Within PET-OMAD-S (machine-learned potential), Ga2Mg4Sr (Cmmm, #65) is found to have a formation energy of -0.24 eV per atom.

Within DFT-r2SCAN, MoNbTi2C4 (R-3m, #166) is found to have a formation energy of -0.73 eV per atom.